DFT results

When ordered Bi4Te0.5Se2.5 [P2/m] is calculated with PET-OMAD-S+D3(BJ) (machine-learned potential) (remark: doubtful), the enthalpy of mixing ΔH_mix from the R-3m end members Bi4Te3 and Bi4Se3 is 11.03 meV/atom.